DFT results

1. niobium(II) oxide (NbO) (Pm-3m): GGA-PBEsol ΔEf -2.14 eV per atom [experimental value: formation enthalpy -2.12 eV/atom (298 K)]